[hybrid DFT (HSE06)] rutile O2Sn (P4_2/mnm), Os_Sn defect, lowest-energy configuration for each charge state (remark: the supercell may bias an open shell's anisotropy; not checked against measurements): lowest eigenvalue of the elastic dipole tensor in charge state 0 (positive for lattice expansion) = -5.4 eV, middle principal value of the elastic dipole tensor P_ij at q = 0 (positive = expands the crystal) = -4.8 eV, elastic dipole tensor, max. principal value (q = 0, > 0 for expansion) = -2.3 eV
[r²SCAN with half a core hole] amorphous In-Ga oxide (In:Ga = 2:1), O atom (neighbours In at 2.12 Å (which has 6 O), In at 2.15 Å (3 O), In at 2.19 Å (6 O); 3.67 Å from the defect) at an O vacancy (charge 0; the missing O was bonded to 4 In; nearest metals In at 1.8 Å, In at 2.1 Å, In at 2.3 Å, In at 2.7 Å and Ga at 3.7 Å) (remark: such values missed their lab check; a learned potential made the glass): E_onset(with defect) − E_onset(without defect) for the same atom's O K-edge absorption = -0.11 eV, O K-edge absorption centroid shift relative to the same atom without the defect = -0.14 eV
[PBE0-D3(BJ)//ωB97X-D3(BJ)] the reactant complex of the gas-phase protolysis Ru(NH2)F4 + NH3 → Ru(NH2)2F3 + HF, doublet (remark: not checked against measurements): relative enthalpy at 298 K (vs. separated reactants) = -119.6 kJ mol⁻¹
[HSE06-D3(BJ)//r²SCAN+rVV10] F-terminated wurtzite ZnO(10-10) with 11.9 F/nm², ligand transfer F* + Al(NMe2)3 → NMe2* + AlF(NMe2)2, which hands NMe2 to a top Zn atom (originally bonded to 4 F and 1 O), lateral cell area of 1.34 nm² (remark: r2SCAN+rVV10 missed its lab check on barriers; a lower path may exist; a more strongly bound state lies off this path; its electronic state is in doubt; the surface is metastable, as it has a lower form): overall activation barrier including product desorption (maximum energy increase from any state to a subsequent one) = 1.36 eV
[transition-state theory on r²SCAN+rVV10] single niobium atom on the (100) face of aluminum (remark: this method missed its lab check on barriers; the adatom is metastable, as it's lower once it enters or rearranges the surface; functionals disagree on its spin; the prefactor is assumed, and may be tenfold off): rate constant k_ex(25 °C) per path for exchange with a surface atom = 2.7e+08 s⁻¹, rate constant k_ex(100 °C) per path for exchange with a surface atom = 2.5e+09 s⁻¹, rate constant k_ex(250 °C) per path for exchange with a surface atom = 3.6e+10 s⁻¹, rate constant k_ex(400 °C) per path for exchange with a surface atom = 1.6e+11 s⁻¹
[HSE06 on r²SCAN geometries] rutile-phase GeO2 (space group P42/mnm) with 2.08% of the O atoms replaced by F (1.5×10²¹ cm⁻³), periodically repeated neutral dopants, lattice constants fixed at the undoped r2SCAN values, no SOC (remark: not checked against measurements): Fermi energy above the conduction band edge for jellium doping of the pure host to the same electron density = 1.353 eV
[PBEsol on HSE06 geometries] monoclinic O2Zr, nearest-neighbor N_O–N_O pair, charge -1, spin 1/2, on the O site with 4 Zr at a mean 2.21 Å and the O site with 4 Zr at a mean 2.21 Å, about Ci symmetry, nucleus: O with 4 Zr at 2.15 to 2.30 Å, 2.79 Å from the atom with the most spin, mean of 2 alike (remark: this charge is never the stable one): ¹⁷O Fermi contact term = -2.45 MHz, uniaxial hyperfine constant b of the oxygen-17 nucleus (A∥ = a + 2b) = -2.77 MHz, atomic spin population (Voronoi partitioning) = 0.018 electrons
[HSE06-D3(BJ)//r²SCAN+rVV10] otherwise clean AlN(10-10), reaction NH3(g) + Cl* → NH2* + HCl(g) (exchange with a surface group; the molecule's H atom bonds to the surface group's Cl atom, and the rest of the molecule stays on the surface) at a surface Al atom, a neighbouring N is H-terminated, 1.23 nm² supercell (remark: not checked against measurements): E(pre-reaction complex) − E(surface) − E(gas-phase reactant) = -2.20 eV, ΔE_rxn (separated reactants → separated products) = 1.46 eV, net energy change for adsorption plus surface reaction, starting from separated reactants and excluding product desorption = 0.63 eV, desorption energy E_des of the gaseous product = 0.84 eV